DFT results

At the r2SCAN level, an O atom (bonded to 2 In and 1 Zn; 2.78 Å from the defect) at an O vacancy (charge +2; the missing O was bonded to 2 Ga and 2 Zn; nearest metals Ga at 2.1 Å, Zn at 2.2 Å, Zn at 2.5 Å, Ga at 2.6 Å and Ga at 3.4 Å) in amorphous In-Ga-Zn-O (In:Ga:Zn = 1:2:1) (remark: such values missed their lab check; a learned potential made the glass) shows an oxygen-17 quadrupolar coupling C_Q of 5.16 MHz and a η_Q of 0.56. According to HSE06 on r2SCAN geometries, an O atom (bonded to 1 In and 3 Zn; 2.94 Å from the defect) at an O vacancy holding two H (charge +2; as one H on metal and a hydroxyl; the missing O was bonded to 4 Zn; nearest metals Zn at 1.9 Å, Zn at 1.9 Å, Zn at 2.1 Å, Zn at 3.2 Å and Zn at 3.4 Å) in amorphous In-Zn-O with In:Zn = 1:3 (remark: such values missed their lab check; a learned potential made the glass) has an oxygen-17 quadrupolar coupling C_Q of 3.19 MHz.